Calculated properties

Calculations on zirconium-site lanthanum in ordered Hf0.5Zr0.5O2 in Pc, monoclinic (polar orthorhombic phase, Hf and Zr in alternate (001) planes, charge 0, spin 1/2, about C1 symmetry, nucleus: Zr with 7 O at 2.02 to 2.28 Å, 2.12 Å from the atom with the most spin) with PBEsol on HSE06 geometries (remark: a lower, rearranged state exists) yield a CQ(⁹¹Zr) of 37.6 MHz and a site spin magnetisation (Voronoi-cell integration) of -0.009 electrons. Calculations on interstitial N in monoclinic ZrO2 in P21/c (charge +2, spin 1/2, about C1 symmetry, nucleus: Zr with 7 O at 2.04 to 2.46 Å, 3.3 Å from the atom with the most spin) with PBEsol on HSE06 geometries yield a CQ(⁹¹Zr) of -39.7 MHz and a site spin magnetisation (Voronoi-cell integration) of 0.011 electrons.